First-principles data

According to DFT-PBEsol, the (100) surface plane of YNiSi3 [Cmmm] (film 5.8 angstroms in thickness) has a work function of 4.4 eV.

At the DFT-PBEsol level, ordered YScAl0.5In0.5N3 [C2] shows a mean electron mass of 0.37 electron masses.

At the DFT-PBE level, the (010) surface plane of ordered AlP0.5As0.5 [Cm] (film 6.0 angstroms in thickness) shows a surface energy of 0.8 J/m².

According to DFT-PBEsol, a Ge dopant on a Ga site (GeGa) (site 5 of 5) in ordered Ga0.625Al0.375As [P3m1] (1 in every 15 substituted) (remark: doubtful: it includes the strain energy of another functional's geometry) has a substitution energy of 1.0 eV.

According to DFT-PBEsol, HfZrCN [R3m] has an energy of formation of -1.5 eV per atom.

According to DFT (LDA), the (100) surface plane of MnP [Pnma] (film 10.3 angstroms in thickness) (remark: doubtful: it includes the strain energy of another functional's geometry) has a surface energy of 3.1 J/m².

At the EAM (force field) level, the (11-20) surface of NiFe [P-6m2] (8.6 Å film) shows a surface energy of 1.8 J/m².

According to DFT-PBEsol, ordered PbAl1.5Ga0.5O4 [P1] has a volume of 14 Å³ per atom.

At the PET-MAD-S 1.6 (machine-learned potential) level, a neutral vacancy on the Mo sublattice (VMo) (site 2 of 2) in MoN [P63/mmc] (32-atom host supercell, N-rich regime) shows a defect formation energy of -1.2 eV.

At the DFT-PBEsol level, the (010) surface plane of FeNiB2 [Amm2] (film 8.6 angstroms in thickness) shows a surface energy of 3.3 J/m².

According to DFT-HSE06, the (110) surface of Na3Bi [Fm-3m] (5.4 Å film) has an electron affinity of 2.8 eV.

According to SevenNet-l3i5+D3(BJ) (machine-learned potential), ordered In0.75Al0.25Sb [Cm] has a bulk modulus of 44 GPa.

According to PBE+D3(BJ), a neutral vacancy on the Se sublattice (VSe) (site 1 of 7) in TiPt3SSe7 [Pm] (24-atom supercell) has a mean outward shift of the defect site's first shell of neighbours of 0.012 Å and a largest shift of a host atom of 0.061 Å.

At the DFT-HSE06 level, ordered Sb2Se0.5STe1.5 [Cm] (remark: doubtful: the step to a band edge, which was taken from another method's bands, may not hold here) shows a theoretical band gap of 0.0 eV.

At the r2SCAN+D3(BJ) level, AlIn2P2As [Cm] shows a theoretical band gap of 1.1 eV.

According to DFT-PBEsol, an O dopant on a N site (ON) (next to 3 Si) in Zr3Si3N8 [R3] (1 in every 16 substituted) has a lattice constant a of 9.250 Å, a lattice constant c of 6.719 Å, a mean distance from the doped site to its 3 nearest neighbours of 1.894 Å and a change in volume per atom of 1.680 %.

According to MACE-MPA-0 (machine-learned potential), a neutral Ti vacancy in Ti4Co7Ge6 [Im-3m] (34-atom cell, from the pure elements) has a defect formation energy of 2.7 eV.

According to DFT-PBEsol, Ag5AuIn2 [C222] has a volume of 18 Å³ per atom.

In the lab, Si (Fd-3m) shows a shear modulus of 64.1 GPa, a Young's modulus of 162 GPa, a C11 of 167 GPa, a C12 of 63.9 GPa (diamond, 300 K) and a C44 of 79.56 GPa (cubic, single crystal). According to DFT (LDA), Si has a shear modulus (Hill average) of 65.81 GPa, a Young's modulus (Hill average) of 160.9 GPa, an elastic constant C11 of 163.9 GPa, an elastic constant C12 of 63.14 GPa and an elastic constant C44 of 78.69 GPa.

At the DFT-r2SCAN level, the (010) surface plane of YCoC2 [Amm2] (film 4.5 angstroms in thickness) shows a work function of 3.9 eV.

At the MACE-MPA-0+D3(BJ) (machine-learned potential) level, the (110) surface plane of orthorhombic Sr2Ge [Pnma] (film 6.6 angstroms in thickness) shows a surface energy of 0.6 J/m².

According to WC, the (11-20) surface plane of CuPt-type In0.5Al0.5P (film 4.0 angstroms in thickness) has an ionization potential of 6.0 eV.

According to SevenNet-0 (machine-learned potential), MnCoPtNi [Pmm2] (remark: without LO-TO splitting) has a top optical phonon of 239 cm⁻¹.

According to DFT-PBE, SnSi5C6 [P3m1] has a theoretical widest gap near the Fermi level of 0.947 eV and a theoretical gap between filled and empty levels of 0.947 eV.